Relaxed structures from a DFT study of interstitial C at the threading screw (c-type) dislocation in AlN (P63mc)

They can include metastable forms and reference structures, such as a clean host or a free molecule. Learned potentials proposed many of the starting structures, and made any amorphous part.

The defect in the dipole's cell (Al336CN336, charge +2), relaxed in r2SCAN:
673
Lattice="17.0646 -18.8737 2.4891 20.2065 18.8737 -2.4891 0 0 9.9566" pbc="T T T"
N 26.646 11.68 -1.416
N 17.37 11.69 -1.312
N 15.827 14.362 -1.276
N 20.46 11.694 -1.194
N 23.555 11.692 -1.23
N 18.912 14.406 -1.069
Al 14.229 9.899 -1.017
N 22.011 14.402 -1.032
Al 26.67 9.883 -0.875
Al 15.8 7.229 -0.825
Al 25.108 7.196 -0.757
Al 17.35 9.889 -0.758
Al 15.793 12.553 -0.8
N 20.455 17.104 -0.762
Al 18.898 7.193 -0.651
Al 23.561 9.888 -0.691
Al 25.122 12.578 -0.67
Al 17.345 4.507 -0.564
Al 22.005 7.189 -0.63
Al 20.455 9.886 -0.65
Al 18.904 12.579 -0.602
Al 22.013 12.581 -0.562
Al 20.447 4.498 -0.48
Al 23.557 4.493 -0.543
Al 17.353 15.258 -0.463
Al 20.465 15.27 -0.36
N 34.357 1.799 -0.198
N 4.916 4.505 -0.101
Al 1.813 0.881 0.113
Al 4.907 0.883 0.101
N 7.984 4.619 0.098
Al 14.109 -0.92 0.191
Al 35.979 0.873 0.18
N 9.339 2.08 0.175
Al 26.49 -0.957 0.261
Al 7.948 0.93 0.253
N 31.149 1.757 0.274
N 32.844 4.496 0.256
Al 32.857 0.841 0.387
N 9.602 7.215 0.4
Al 15.761 -3.579 0.487
Al 25.043 -3.619 0.506
Al 6.462 3.597 0.486
N 11.16 9.909 0.543
N 11.065 -4.504 0.6
N 11.164 4.513 0.586
N 29.776 -4.455 0.681
Al 29.582 -1.648 0.739
Al 11.069 1.504 0.672
N 29.732 4.506 0.685
Al 12.663 -3.526 0.822
Al 7.984 6.353 0.807
N 12.713 7.218 0.759
Al 26.579 -6.371 0.885
Al 28.014 -3.83 0.922
Al 9.454 3.777 0.883
N 28.193 7.189 0.876
N 14.259 9.924 0.886
N 12.877 1.968 1.033
Al 31.338 3.605 0.976
N 26.636 9.874 1.025
N 7.981 -4.487 1.058
N 28.158 1.841 1.095
N 26.62 4.504 1.112
N 14.285 4.562 1.092
N 15.818 7.223 1.076
N 25.085 7.188 1.141
N 17.36 9.915 1.142
N 15.802 12.634 1.095
Al 11.132 -6.283 1.18
N 31.395 -1.889 1.242
N 9.566 -1.733 1.226
Al 11.123 6.311 1.165
N 18.903 7.189 1.25
N 23.544 9.894 1.21
N 25.093 12.594 1.232
Al 9.575 -8.987 1.322
Al 29.737 -6.279 1.281
N 17.347 4.479 1.336
Al 29.786 6.305 1.286
N 21.998 7.182 1.272
Al 12.675 9.007 1.32
N 20.453 9.896 1.251
N 18.907 12.611 1.296
N 22 12.601 1.338
N 4.905 -4.477 1.355
Al 29.734 1.09 1.445
N 20.445 4.473 1.422
N 23.545 4.47 1.359
N 17.357 15.321 1.426
Al 9.567 -3.614 1.512
N 6.433 -1.775 1.534
N 25.089 1.763 1.54
Al 28.207 3.662 1.534
Al 28.224 8.988 1.466
Al 14.219 11.707 1.488
N 20.453 15.303 1.538
Al 8.019 -6.298 1.554
N 15.77 1.752 1.571
Al 12.707 3.687 1.554
Al 26.659 6.313 1.63
Al 14.238 6.35 1.573
Al 15.786 9.015 1.626
Al 31.327 -3.654 1.711
N 3.355 -1.771 1.685
N 34.403 -1.754 1.69
N 18.88 1.77 1.656
N 21.989 1.768 1.658
Al 25.105 8.985 1.715
Al 26.655 11.652 1.668
Al 17.334 6.301 1.809
Al 23.552 6.291 1.847
Al 18.892 8.992 1.802
Al 22.002 8.987 1.833
Al 17.338 11.698 1.764
Al 23.558 11.681 1.848
Al 15.762 14.412 1.785
Al 6.474 -3.609 1.922
Al 15.772 3.61 1.907
Al 25.102 3.603 1.93
Al 20.443 6.293 1.904
Al 20.451 11.684 1.883
N 17.294 -0.929 1.98
N 20.409 -0.924 1.964
N 23.496 -0.934 1.985
N 1.802 0.921 2.014
N 4.905 0.93 2.007
Al 18.895 14.378 2.009
Al 22.01 14.374 2.046
Al 3.366 -3.603 2.09
N 14.088 -0.976 2.111
N 26.498 -0.941 2.114
N 7.952 0.943 2.118
N 35.962 0.924 2.075
Al 18.881 3.602 2.063
Al 21.991 3.598 2.071
N 18.863 -3.613 2.249
Al 7.888 -0.884 2.227
Al 10.67 -0.707 2.207
Al 14.136 0.948 2.18
Al 26.588 0.891 2.192
N 18.869 -14.381 2.349
N 21.974 -3.616 2.264
Al 4.903 -0.912 2.348
N 29.293 -0.715 2.27
Al 17.312 0.911 2.325
Al 23.527 0.904 2.328
N 32.822 0.934 2.275
Al 20.462 17.064 2.311
N 20.423 -6.3 2.432
N 15.746 -3.619 2.383
N 25.083 -3.626 2.412
Al 32.823 -0.978 2.387
Al 1.813 -0.913 2.401
Al 35.976 -0.918 2.426
Al 20.424 0.909 2.351
N 10.984 1.008 2.439
N 6.478 3.623 2.392
N 15.746 -14.384 2.457
N 17.315 -11.694 2.527
N 20.426 -11.683 2.49
N 18.871 -8.994 2.521
N 17.314 -6.303 2.488
N 23.537 -6.309 2.526
N 23.523 -11.647 2.606
N 15.765 -9.006 2.637
N 21.978 -8.983 2.551
N 14.204 -11.684 2.71
N 25.098 -8.996 2.732
N 14.206 -6.341 2.69
N 12.633 -3.682 2.727
Al 15.732 -1.767 2.719
Al 18.853 -1.783 2.652
Al 21.947 -1.787 2.663
Al 3.364 1.781 2.691
N 9.558 3.704 2.742
N 8.029 6.332 2.707
N 26.639 -6.325 2.784
N 28.158 -3.693 2.77
Al 24.994 -1.793 2.78
Al 6.443 1.787 2.781
Al 17.331 -15.298 2.904
Al 20.43 -15.297 2.869
N 12.645 -8.996 2.893
Al 20.413 -4.483 2.903
Al 34.446 1.759 2.857
N 31.321 3.651 2.865
Al 18.882 -12.599 3.045
N 11.089 -11.683 3.013
Al 17.319 -4.48 2.96
Al 23.509 -4.495 2.985
Al 27.944 -1.88 3.016
Al 9.498 1.858 3.048
Al 4.915 4.485 2.975
Al 14.234 -15.3 3.095
Al 21.974 -12.589 3.085
Al 20.425 -9.891 3.109
Al 18.875 -7.187 3.068
Al 21.966 -7.184 3.092
N 11.084 -6.305 3.081
N 11.164 6.288 3.066
Al 15.783 -12.596 3.156
Al 17.334 -9.899 3.151
Al 23.512 -9.874 3.222
N 9.538 -8.994 3.221
Al 15.788 -7.205 3.194
N 29.78 -6.233 3.182
Al 14.238 -4.537 3.173
Al 7.982 4.528 3.229
N 29.752 6.287 3.189
N 12.714 8.988 3.22
Al 14.234 -9.887 3.335
Al 25.059 -7.205 3.275
Al 26.578 -4.532 3.279
Al 12.721 -1.958 3.313
Al 32.93 4.537 3.302
Al 12.686 -12.573 3.407
N 9.423 -3.724 3.381
C 29.937 -0.3 3.369
N 29.846 1.102 3.38
Al 31.524 1.923 3.399
N 28.179 3.628 3.428
N 28.197 8.978 3.367
N 14.262 11.699 3.385
Al 26.636 -9.871 3.473
Al 12.68 -7.199 3.48
N 7.958 -6.332 3.454
N 12.675 3.532 3.452
N 14.254 6.283 3.467
N 26.637 6.293 3.529
Al 9.57 7.199 3.471
N 15.809 8.991 3.524
Al 11.129 -9.887 3.631
Al 28.187 -7.175 3.584
N 31.297 -3.444 3.603
N 25.091 8.979 3.615
Al 11.126 9.897 3.623
N 26.638 11.664 3.569
Al 11.1 -4.512 3.666
Al 11.08 4.505 3.683
N 17.351 6.275 3.708
N 23.546 6.267 3.748
N 18.906 8.983 3.701
N 22.002 8.98 3.734
N 17.363 11.696 3.66
N 23.553 11.693 3.749
N 15.824 14.415 3.666
Al 9.569 -7.206 3.839
Al 29.699 -4.455 3.795
N 6.429 -3.577 3.832
N 10.961 -1.369 3.8
N 15.79 3.567 3.798
N 25.097 3.56 3.833
Al 29.795 4.517 3.765
N 20.449 6.273 3.803
Al 12.667 7.199 3.848
N 20.458 11.693 3.784
Al 28.224 7.199 3.95
N 18.912 14.403 3.911
N 22.013 14.402 3.947
N 3.341 -3.573 3.99
N 18.891 3.574 3.961
N 21.994 3.569 3.97
Al 14.227 9.895 3.963
N 7.903 -0.866 4.074
N 14.129 0.868 4.095
N 26.639 0.862 4.057
Al 14.202 4.493 4.145
Al 26.665 9.874 4.108
Al 7.97 -4.593 4.176
Al 9.287 -2.054 4.205
N 4.882 -0.877 4.247
N 17.313 0.878 4.218
N 20.436 0.88 4.25
N 23.549 0.873 4.227
Al 28.105 1.924 4.151
Al 26.646 4.538 4.193
Al 15.778 7.198 4.152
Al 25.102 7.2 4.222
Al 17.341 9.887 4.215
Al 15.788 12.583 4.153
N 20.475 17.104 4.212
N 1.797 -0.879 4.299
N 32.84 -0.852 4.295
N 35.964 -0.873 4.32
Al 12.463 1.769 4.25
Al 18.888 7.189 4.325
Al 22 7.188 4.349
Al 20.45 9.884 4.328
Al 23.557 9.889 4.288
Al 25.122 12.58 4.309
Al 4.906 -4.504 4.434
Al 17.317 4.496 4.411
Al 23.552 4.492 4.436
Al 18.902 12.576 4.374
Al 22.012 12.581 4.416
Al 31.158 -1.674 4.493
Al 20.438 4.495 4.497
Al 17.356 15.256 4.512
N 15.802 -1.824 4.614
N 18.889 -1.812 4.551
N 22.001 -1.812 4.564
N 3.377 1.807 4.592
Al 15.71 1.805 4.59
Al 25.115 1.795 4.631
Al 20.469 15.269 4.614
Al 6.438 -1.808 4.673
N 25.127 -1.813 4.682
Al 34.402 -1.81 4.739
N 6.518 1.81 4.683
Al 18.865 1.807 4.725
Al 21.99 1.804 4.733
N 17.318 -15.268 4.803
N 20.43 -15.265 4.769
N 20.436 -4.501 4.803
N 28.271 -1.864 4.847
Al 3.356 -1.81 4.77
N 34.412 1.819 4.76
N 18.878 -12.583 4.945
N 17.327 -4.51 4.859
N 23.558 -4.506 4.887
N 9.701 1.86 4.905
N 4.94 4.496 4.878
N 14.208 -15.274 4.988
N 21.988 -12.571 4.986
N 20.434 -9.887 5.01
N 18.88 -7.199 4.968
N 21.991 -7.19 4.993
Al 20.435 -0.884 5.042
N 15.764 -12.583 5.055
N 17.327 -9.902 5.05
N 23.543 -9.874 5.121
N 15.785 -7.232 5.092
N 14.263 -4.617 5.068
N 12.911 -2.075 5.146
Al 17.343 -0.881 5.052
Al 23.543 -0.882 5.078
Al 1.827 0.881 5.093
Al 4.941 0.88 5.09
N 8.06 4.518 5.119
Al 17.332 -17.094 5.213
N 14.211 -9.886 5.234
N 25.109 -7.2 5.17
N 26.685 -4.513 5.167
Al 14.304 -0.924 5.218
Al 26.726 -0.95 5.182
Al 8.133 0.924 5.183
Al 35.998 0.878 5.157
N 32.909 4.577 5.2
N 12.66 -12.554 5.3
Al 18.882 -3.58 5.328
Al 21.982 -3.585 5.339
N 31.44 1.995 5.262
Al 18.886 -14.396 5.427
N 26.674 -9.878 5.371
N 12.649 -7.211 5.382
Al 15.788 -3.594 5.448
Al 32.939 0.89 5.387
N 9.614 7.2 5.369
Al 15.794 -14.394 5.534
N 11.095 -9.895 5.531
N 28.243 -7.185 5.481
Al 20.429 -6.28 5.511
Al 25.084 -3.594 5.499
Al 6.484 3.58 5.48
N 11.16 9.892 5.523
Al 17.341 -11.697 5.605
Al 20.431 -11.689 5.569
Al 18.884 -8.988 5.598
Al 21.975 -8.98 5.632
Al 17.337 -6.287 5.562
Al 23.529 -6.287 5.609
N 11.087 -4.507 5.565
Al 11.183 -1.494 5.649
N 11.183 4.507 5.577
Al 23.517 -11.671 5.693
Al 15.799 -9.002 5.718
N 9.539 -7.206 5.74
N 29.807 -4.467 5.686
N 29.765 4.489 5.679
N 12.709 7.2 5.745
Al 14.249 -11.672 5.786
Al 25.08 -8.99 5.81
Al 14.268 -6.347 5.784
Al 9.585 3.532 5.803
Al 8.023 6.296 5.778
Al 26.636 -6.3 5.854
Al 12.797 -3.77 5.855
Al 28.184 -3.516 5.858
N 28.196 7.195 5.851
N 14.262 9.895 5.862
Al 12.684 -8.992 5.971
N 9.375 -1.961 6.017
N 28.107 1.934 5.99
Al 31.463 3.748 5.999
N 14.272 4.492 6.028
N 15.813 7.197 6.048
N 26.648 9.894 6.007
Al 11.136 -11.674 6.095
Al 11.131 -6.301 6.146
N 7.968 -4.554 6.08
Al 29.857 1.606 6.072
N 26.609 4.535 6.093
N 25.085 7.201 6.121
N 17.37 9.884 6.115
N 15.844 12.556 6.054
N 12.687 1.74 6.193
Al 11.119 6.288 6.155
N 18.907 7.18 6.226
N 20.458 9.891 6.229
N 23.548 9.9 6.188
N 25.107 12.604 6.208
Al 9.577 -8.992 6.299
Al 29.734 -6.268 6.269
N 4.904 -4.473 6.333
N 17.349 4.48 6.314
N 23.552 4.464 6.337
Al 29.789 6.316 6.263
N 22.002 7.18 6.25
Al 12.676 8.991 6.297
N 18.919 12.597 6.276
N 22.01 12.602 6.316
N 31.316 -1.673 6.397
N 20.451 4.471 6.399
Al 28.231 8.997 6.445
N 17.382 15.296 6.419
Al 9.546 -3.678 6.538
N 25.131 1.734 6.537
N 15.819 1.778 6.494
Al 12.684 3.621 6.483
Al 28.175 3.704 6.543
Al 14.232 6.303 6.526
Al 14.236 11.674 6.454
N 20.472 15.301 6.513
Al 8.013 -6.341 6.556
Al 31.307 -3.6 6.62
N 34.461 -1.769 6.641
N 6.482 -1.747 6.569
N 18.899 1.771 6.627
N 22.009 1.763 6.636
Al 26.656 6.334 6.616
Al 15.788 8.992 6.598
Al 26.68 11.686 6.646
N 3.372 -1.768 6.671
Al 25.112 9 6.694
Al 17.362 11.656 6.742
Al 17.337 6.297 6.786
Al 23.557 6.29 6.824
Al 18.901 8.98 6.78
Al 22.009 8.986 6.81
Al 23.571 11.688 6.825
Al 15.844 14.281 6.771
Al 6.48 -3.604 6.902
N 20.445 -0.925 6.942
Al 15.779 3.612 6.884
Al 25.109 3.594 6.908
Al 20.448 6.289 6.881
Al 20.464 11.678 6.861
N 17.343 -0.929 6.957
N 23.567 -0.937 6.973
N 1.817 0.922 6.993
N 4.945 0.931 6.985
Al 18.887 3.602 7.037
Al 21.997 3.595 7.048
Al 18.925 14.363 6.988
Al 22.029 14.375 7.024
N 17.319 -17.066 7.114
Al 3.371 -3.601 7.072
N 26.78 -1.023 7.104
N 14.299 -0.937 7.083
N 35.971 0.926 7.06
N 8.155 0.979 7.103
N 18.881 -3.614 7.228
N 21.993 -3.619 7.238
Al 8.119 -0.944 7.173
Al 11.575 0.724 7.176
Al 14.362 0.89 7.191
Al 26.665 0.868 7.171
N 18.883 -14.38 7.327
Al 4.941 -0.909 7.33
Al 17.35 0.912 7.298
Al 20.442 0.908 7.328
Al 23.55 0.902 7.311
N 32.88 0.94 7.266
Al 20.493 17.059 7.295
N 15.771 -14.372 7.434
N 20.432 -6.302 7.411
N 15.771 -3.621 7.354
N 25.107 -3.638 7.392
N 11.272 -0.993 7.41
Al 1.832 -0.912 7.381
Al 33.012 -0.906 7.361
Al 36.015 -0.917 7.402
Al 30.252 -0.658 7.42
N 6.497 3.619 7.376
N 17.326 -11.689 7.505
N 20.437 -11.688 7.47
N 18.878 -8.995 7.499
N 21.987 -8.992 7.53
N 17.324 -6.305 7.463
N 23.545 -6.31 7.508
N 23.548 -11.679 7.589
N 15.774 -8.998 7.617
Al 18.885 -1.784 7.633
Al 21.983 -1.791 7.638
N 14.224 -11.658 7.685
N 25.103 -9.007 7.706
N 14.223 -6.328 7.684
N 26.657 -6.347 7.742
N 12.693 -3.697 7.714
Al 15.807 -1.784 7.74
Al 25.095 -1.8 7.72
Al 3.385 1.781 7.665
Al 6.512 1.769 7.716
N 9.613 3.686 7.709
N 8.041 6.34 7.67
Al 20.445 -15.298 7.847
N 28.223 -3.685 7.767
N 29.843 1.05 7.779
Al 17.345 -15.295 7.882
N 12.649 -8.987 7.871
Al 17.334 -4.486 7.934
Al 20.427 -4.485 7.88
Al 34.455 1.783 7.857
N 31.342 3.637 7.89
Al 18.89 -12.598 8.024
N 11.099 -11.674 7.996
Al 18.882 -7.189 8.046
N 11.089 -6.281 8.047
Al 23.521 -4.494 7.968
Al 12.753 -1.849 8.014
Al 4.924 4.476 7.957
Al 14.26 -15.279 8.058
Al 15.794 -12.586 8.133
Al 21.985 -12.598 8.066
Al 17.34 -9.896 8.131
Al 20.431 -9.894 8.088
Al 21.973 -7.19 8.07
N 11.167 6.309 8.057
Al 23.524 -9.893 8.197
N 9.542 -8.977 8.2
Al 15.799 -7.2 8.181
Al 25.069 -7.213 8.241
N 29.784 -6.285 8.172
Al 26.607 -4.554 8.201
Al 14.268 -4.521 8.2
Al 8.009 4.54 8.158
N 29.748 6.281 8.158
N 12.715 8.998 8.197
Al 14.243 -9.872 8.316
Al 28.111 -1.981 8.348
Al 31.407 1.84 8.313
Al 9.525 1.963 8.298
Al 32.937 4.521 8.323
N 28.199 8.977 8.344
Al 12.716 -12.532 8.39
Al 26.636 -9.888 8.448
N 9.578 -3.522 8.436
N 28.19 3.57 8.432
N 12.826 3.73 8.353
N 14.293 6.338 8.427
N 14.264 11.699 8.356
Al 12.684 -7.188 8.453
N 7.999 -6.274 8.451
N 31.453 -3.696 8.49
N 26.645 6.279 8.513
Al 9.57 7.201 8.454
N 15.819 9.009 8.5
Al 11.131 -9.875 8.612
Al 28.185 -7.194 8.568
Al 11.15 4.518 8.642
N 25.097 8.981 8.593
Al 11.124 9.891 8.601
Al 11.174 -4.495 8.663
Al 29.771 -4.508 8.737
Al 29.793 4.514 8.75
N 17.362 6.285 8.689
N 23.551 6.267 8.724
N 18.912 8.983 8.682
N 22.005 8.98 8.712
Al 9.587 -7.187 8.83
N 6.462 -3.562 8.792
N 11.286 1.377 8.775
N 15.82 3.581 8.794
N 25.098 3.555 8.804
N 20.456 6.274 8.782
Al 12.682 7.213 8.814
N 29.889 -1.406 8.93
N 18.907 3.575 8.937
N 22 3.569 8.947
Al 28.226 7.197 8.934
N 3.363 -3.573 8.97
N 14.342 0.871 9.039
Al 8.054 -4.484 9.133
N 8.127 -0.864 9.088
N 26.671 0.833 9.058
Al 28.24 1.828 9.149
Al 14.281 4.599 9.144
Al 9.801 -1.76 9.241
N 4.941 -0.876 9.223
N 32.968 -0.879 9.22
N 17.363 0.878 9.198
N 20.448 0.878 9.227
N 23.551 0.871 9.206
Al 12.961 2.061 9.176
Al 26.656 4.513 9.176
N 1.824 -0.881 9.279
N 36.003 -0.88 9.3
Al 4.939 -4.493 9.409
Al 31.588 -2.061 9.37
N 18.853 -1.812 9.533
N 21.956 -1.82 9.534
Al 6.548 -1.801 9.587
N 15.72 -1.809 9.642
N 25.021 -1.849 9.606
N 3.353 1.809 9.564
N 6.444 1.826 9.612
Al 15.812 1.812 9.631
Al 25.124 1.8 9.598
N 20.439 -15.265 9.746
Al 3.396 -1.808 9.741
Al 18.894 1.81 9.711
Al 21.996 1.806 9.713
N 17.323 -15.267 9.782
N 17.298 -4.503 9.837
N 20.414 -4.504 9.781
Al 34.479 -1.832 9.751
N 18.877 -12.582 9.924
N 18.866 -7.196 9.947
N 23.519 -4.521 9.866
N 12.537 -1.857 9.872
N 14.212 -15.264 9.96
N 15.764 -12.579 10.033
N 21.989 -12.58 9.965
N 17.318 -9.893 10.03
N 20.427 -9.89 9.988
N 21.974 -7.198 9.969
Al 17.3 -0.879 10.041
Al 20.405 -0.886 10.02
Al 23.483 -0.891 10.04
N 23.532 -9.887 10.095
N 15.758 -7.203 10.078
N 25.073 -7.242 10.14
N 26.567 -4.648 10.093
N 14.183 -4.518 10.09
Al 17.341 -17.092 10.192
N 14.205 -9.884 10.215
N 27.875 -2.124 10.176
N 12.661 -12.568 10.289
Al 18.861 -3.58 10.306
Al 21.957 -3.588 10.319
Al 18.891 -14.396 10.405
N 26.669 -9.881 10.351
N 12.634 -7.201 10.351
Al 15.795 -14.39 10.511
Al 20.431 -11.692 10.547
N 11.093 -9.893 10.51
N 28.225 -7.189 10.473
Al 17.323 -6.28 10.545
Al 20.417 -6.282 10.489
Al 17.338 -11.692 10.584
Al 18.878 -8.986 10.577
Al 21.969 -8.985 10.607
Al 23.511 -6.301 10.582
Al 23.518 -11.678 10.663
Al 15.787 -8.987 10.697
N 9.542 -7.197 10.727
Al 14.247 -11.673 10.769
Al 25.064 -9.012 10.788
Al 14.226 -6.293 10.755
Al 12.68 -8.983 10.949
Al 11.133 -11.676 11.072
N 17.3 -17.068 12.092
